Simulation summary

Mg₂SnSiN₄ in I4̄2m, -4.5% [100] uniaxial strain, lateral dimensions fixed; r²SCAN+D3(BJ); frequency of the lowest Γ-point optical mode (negative values denote imaginary frequencies) 202.0 1/cm; ⟨ε_∞⟩ 4.786; directionally averaged long-wavelength refractive index 2.188
BrF₅ (bromine(V) fluoride) in Cmc2₁; HSE06+D3(BJ) (remark: without LO-TO splitting); highest phonon wavenumber at q = 0 (without LO–TO splitting) 713 1/cm
CaGaPO in P3m1; ωB97X; calculated band gap E_g 7.14 eV
SnPbTi₂O₆ in P4mm; r2SCAN (remark: doubtful); lattice parameter c 9.145 angstrom; Sn-site bond length averaged over the 12 nearest neighbours 2.832 angstrom